DFT results

We ran HSE06@PBE on AlTaO4 (space group I41/amd) and found that its calculated energy band gap is 5.9 eV.
When K2SeBr6 (space group Fm-3m, #225) is calculated with HSE06@PBE, the calculated energy band gap is 2.3 eV.